First-principles data

* Sc3FeSi3 [C2/m], nickel replacing iron (Ni_Fe), site fraction 1/6: r²SCAN+rVV10 ΔE_sub -0.95 eV
* Nb2W2S7Te [Cm], tantalum replacing niobium (Ta_Nb) (6-fold site), site fraction 1/8: rVV10 (remark: doubtful: it relaxed to a cell whose proportions differ from the given one's by over 8%) average DOS within approximately ±0.4 eV of the Fermi level 0.520 states/eV per atom
* Nb3Ru4Al(110) slab [P4/mmm], 8.7-Å-thick slab: HSE06 hybrid DFT (remark: doubtful: it includes the strain energy of another functional's geometry) surface energy σ 2.31 J/m²
* SnGeIn4Se8 [R3m]: r²SCAN-L average DOS within approximately ±0.4 eV of the Fermi level 0.238 states/eV per atom
* Zr4Se3Te5 [Pm], ultrathin sheet, 2-layer slab: MS0 average DOS within approximately ±0.2 eV of the Fermi level 0.142 states/eV per atom
* Hf2CrIn [P4/mmm], (110) surface, 4.6 Å film: HSE06 hybrid DFT (remark: doubtful: it includes the strain energy of another functional's geometry) surface energy σ 1.98 J/m²
* Sc4SbBi3 [P2/c]: TM average DOS within approximately ±0.4 eV of the Fermi level 0.214 states/eV per atom
* Ag3Zn2F8 [C2/m]: GGA-PBEsol minimum nearest-neighbour distance 1.996 Å
* NbMoAlC [P6_3mc], neutral antisite aluminum on the niobium sublattice (Al_Nb), 32-atom supercell, elemental reference states: MS-B86bl (remark: doubtful: it includes the strain energy of another functional's geometry) defect formation enthalpy ΔH_f 1.45 eV
* FeBi2HfO6 [P2_1/c], tin replacing bismuth (Sn_Bi), site fraction 1/8: r2SCAN meta-GGA ΔE_sub -0.52 eV
* Al4AsSb3 [P3m1], neutral antisite antimony on the arsenic sublattice (Sb_As), 72-atom supercell, elemental reference states: MS0 (remark: doubtful: it includes the strain energy of another functional's geometry) defect formation enthalpy ΔH_f 0.53 eV
* BaCaZn(110) slab [P4/mmm], 10.9-Å-thick slab: r2SCAN meta-GGA surface energy σ 0.44 J/m²
* LaYBiTe [R3m], neutral antisite bismuth on the yttrium sublattice (Bi_Y), 52-atom supercell, elemental reference states: r²SCAN+SOC (remark: doubtful: it includes the strain energy of another functional's geometry) defect formation enthalpy ΔH_f 2.96 eV
* Zr4Al(110) slab [I4/m], 14.9-Å-thick slab: HSE06 hybrid DFT E_vac − E_F 3.34 eV
* Ca2Ti2SnO8 [C2/m], (110) surface, 10.5 Å film: HSE06 hybrid DFT calculated minimum direct energy gap 4.889 eV
* Ag2TcI6 [R-3]: rVV10 average DOS within approximately ±0.2 eV of the Fermi level 1.031 states/eV per atom, isotropic shear modulus μ (Hill approximation) 10.74 GPa, Hill Young's modulus E_H 28.41 GPa, elastic constant C11 49.31 GPa, elastic constant C12 25.76 GPa, elastic constant C13 16.16 GPa
* YPtSn [P-62m], (10-10) surface, 6.4 Å film: DFT-LDA (remark: doubtful) average DOS within approximately ±0.2 eV of the Fermi level 0.719 states/eV per atom
* ScHf3N4 [Pm-3m], neutral vacant nitrogen site (Va_N) (next to 4 Hf and 2 Sc), 32-atom supercell, elemental reference states: r²SCAN+D3(BJ) defect formation enthalpy ΔH_f 4.43 eV
* Sr5RhAg2 [P-1], Pt substituting for Rh, 1 in 4: r2SCAN meta-GGA ΔE_sub -1.60 eV
* Au3Ag4 [Immm]: r2SCAN meta-GGA V/N 17.4 Å³/atom
* HgZn2S3 [Imm2], (100) surface, 3.9 Å film: DFT-LDA (remark: doubtful: it includes the strain energy of another functional's geometry) surface energy σ 0.51 J/m²
* Sn3Ge4Si5 [Pm]: r²SCAN+SOC average DOS within approximately ±0.4 eV of the Fermi level 0.041 states/eV per atom
* Bi6As2SbS11 [Cm], middle one of the dopant pairs: r2SCAN meta-GGA (remark: doubtful: it includes the strain energy of another functional's geometry) E(pair) − E(isolated defects) -1.198 eV
* Ba2Sr8Mg [P4/mmm], neutral vacant strontium site (Va_Sr) (site 2 of 3), 33-atom simulation cell: v2-sregTM average DOS within approximately ±0.4 eV of the Fermi level 1.563 states/eV per atom